| formula | space group | case | theory | remark | result |
|---|---|---|---|---|---|
| bulk crystalline SnF4 | I4/mmm | etch reaction SnF4(s) + 2 CH4(g) → SnF2(CH3)2(g) + 2 HF(g) | rev-vdW-DF2//r2SCAN+rVV10 | only r2SCAN+rVV10 has a lab check's verdict | overall reaction energy per atom removed 2.37 eV |
| reaction Ru(chd)(CO)3* → Ru(chd)(CO)2* + CO* on Ru(0001) precovered with 1.3 chd per nm² | - | 1.59 nm² cell, chd: 1,3-cyclohexadiene | harmonic transition-state theory on optB88-vdW//rev-vdW-DF2 | the same calculation in rev-vdW-DF2 missed its lab check on clean surfaces' barriers; the search may have missed a lower arrangement of the layer; may be too fast, as any rise to the separated fragments isn't counted | base-10 logarithm of the forward reaction rate constant in s⁻¹ at 200 °C 11.4; base-10 logarithm of the forward reaction rate constant in s⁻¹ at 300 °C 11.8; base-10 logarithm of the forward reaction rate constant in s⁻¹ at 400 °C 12.1; common logarithm of the reaction probability per surface collision from the gas phase at 300 °C, layer blocking not included 0.0 |
| clean Si(100)-p(2×2) buckled-dimer surface after addition of 13.5 H atoms per nm² | - | recoil ejection of SiH3 from the surface, center-of-mass impulse on SiH3 along the outward normal, with its Si atom 0.90 Å below the highest atom and 1 Si-Si bond to the substrate, cell area 1.18 nm², T = 0 K | r2SCAN+rVV10 on r2SCAN geometries | the same calculation in r2SCAN missed its lab check on differences between elements' cohesive energies | unrelaxed removal energy of neutral SiH3 (all atoms fixed) 3.08 eV |
| gas-phase ion-pair dissociation e⁻ + SiF3I → SiF2I⁺ + F⁻ + e⁻ | - | - | r2SCAN-D4//ωB97X-D3(BJ) | not checked against measurements | thermodynamic threshold energy at 0 K 11.53 eV |
| NH-decorated oxygen vacancy close to the a-SiO2/a-InGaZnO4 interface in model 2 | - | 2.3 Å into the a-InGaZnO4 from interface 1 | HSE | one site in one model; the passivant doesn't stay bonded at the defect | total spin moment in charge state +3 1 μ_B; maximum Hirshfeld spin moment on a single atom (N), charge state +3 0.44 μ_B |
| bare TiN(100) | - | reaction MoOCl4 → MoOCl3* + Cl* at a full inhibitor layer of aniline (bound by aniline → C6H6N* + ½ H2; 4.5 per nm²), less one molecule per cell,, 1.78 nm² cell | rev-vdW-DF2//r2SCAN+rVV10 | not checked against measurements | TS energy relative to separated reactants -2.83 eV; Ea from the adsorbed state 0.75 eV; ΔETS, inhibited minus uninhibited surface, each at its best site 1.64 eV; E(adsorbed products) − E(separated reactants) -2.98 eV |
| Ga-doped monoclinic Hf0.5Zr0.5O2 (P21/c) with Ga on 6.25% of cation sites and charge-compensating vacancies on 1.56% of O sites | - | fully relaxed, single Hf15Zr15Ga2O63 SQS | r2SCAN+rVV10 | - | density 7.808 g/cc; effective polar optical phonon frequency 343 cm⁻¹ |
| free-standing (-111) slab of monoclinic (P21/c) ZrO2 with 5 cation layers | - | H2O adsorbed on both faces, 6 per 44 Å² on each | r2SCAN+rVV10 | not checked against measurements; some molecules are loosely bound and turn easily; sensitive to the arrangement of H; the k-mesh can miss a band edge | depth of the bulk conduction band minimum below the mean vacuum level of the two faces 2.15 eV |
| an isolated pair of neutral B and Xe atoms | - | lowest electronic state found, head-on collision, by centre-of-mass energy | scalar-relativistic PBE0 | not checked against measurements | turning-point distance for a collision energy of 1 eV 2.110 Å; turning-point distance for a collision energy of 3 eV 1.813 Å; turning-point distance for a collision energy of 10 eV 1.489 Å; turning-point distance for a collision energy of 30 eV 1.210 Å; turning-point distance for a collision energy of 100 eV 0.895 Å; turning-point distance for a collision energy of 300 eV 0.638 Å |
| HCN adsorbate on the Ni/Si-terminated NiSi(111) facet | - | - | RPBE//rev-vdW-DF2 | the same calculation in rev-vdW-DF2 missed its lab check on binding energies | adsorption Gibbs free energy ΔG_ads(T, p) at T = 200 °C and p = 10 Pa, harmonic approximation -0.03 eV; adsorption Gibbs free energy ΔG_ads(T, p) at T = 300 °C and p = 10 Pa, harmonic approximation 0.24 eV; adsorption Gibbs free energy ΔG_ads(T, p) at T = 400 °C and p = 10 Pa, harmonic approximation 0.51 eV |
| B2H6 adsorbed on a bare CoSi2(111) slab with a Si-Co-Si surface trilayer | - | coverage 0.91 per nm², reacted: split into B2H5 (on Co and Si) and H (on Co), 1 B-H bond opened | r2SCAN+rVV10 | not checked against measurements; other products may be lower | reactive adsorption energy relative to the gas-phase molecule (negative = exothermic) -1.26 eV |
| SiOCN glass (H atomic fraction 11%, model stoichiometry Si40O40N18C10H14) | - | reaction Si-N + H2 → Si-H + H-N of one molecule with one Si-N bond, one representative bond, r = 1.73 Å, attacked atom Si (neighbors O ×2, N ×1, C ×1), leaving atom N (neighbors Si ×3, angles to the bond 116°/118°) | rev-vdW-DF2 on r2SCAN+rVV10 geometries | barely checked against measurements; the glass is a bond-switching model; probably about 0.2 eV too low, to judge by coupled cluster on molecules; the attacked bond doesn't fully break | E(TS) − E(free molecule) − E(empty glass) 2.61 eV; activation energy Ea from the lowest-energy pre-reaction state at the bond 2.78 eV |
| Al7BN8 | Cm | point defect Ta_Al, atomically ordered alloy, substitution at the 4b Wyckoff site, 4 neighbouring N atoms, average site–N distance 1.90 Å | HSE | a further charge may be stable | q_max (stable charge states) 2 e |
| clean (0001) face of Al2O3 in the alpha phase | - | N atom (in C8H24N4Ta; bonded to 2 C and Ta; one of 2 alike) of reacted Ta(NMe2)5 (split into C8H24N4Ta (on Al and O) and C2H6N (on Al)), coverage 0.73 × 10¹⁴ cm⁻² | PBEsol ΔSCF on r2SCAN+rVV10 geometries | its lab check passed, but had no case like this; other products may be lower | BE(N 1s) relative to E_vac of the surface prior to adsorption (single-line experimental calibration) 404.04 eV |
| N dangling bond with three Ga back bonds close to the interface of Al2SiO5 on (0001) GaN | - | 1.1 Å into the GaN from interface 2, the N face, (000-1), of GaN against Al2SiO5, total charge +1, reaction: among the atoms of N-H + H on an anion, a step that breaks N-H, Al-O, O-H, O-Al, Al-O and Al-O and forms N-H, Al-O, O-Al, Al-O, O-Al and O-H | r²SCAN | one path at one site in one model; an end point may not be fully relaxed; the path dips below its start; not checked against measurements | energy difference between final and initial states, E_f − Ei -1.89 eV |
| NiZr2As2 | P6_3/mmc | r²SCAN geometry | LAK + Boltzmann transport with a constant relaxation time | the same calculation in r2SCAN missed its lab check on Hall coefficients for a constant mean free path | ordinary low-field Hall coefficient RH for B ∥ a at 295 K (negative for electrons) -37.2 ×10⁻¹⁰ m³/C; ordinary weak-field Hall coefficient at 295 K with the field along the c axis (negative for electron-like carriers) -29.0 ×10⁻¹⁰ m³/C; direction-averaged ordinary low-field Hall coefficient RH at 295 K (negative for electrons) -34.5 ×10⁻¹⁰ m³/C |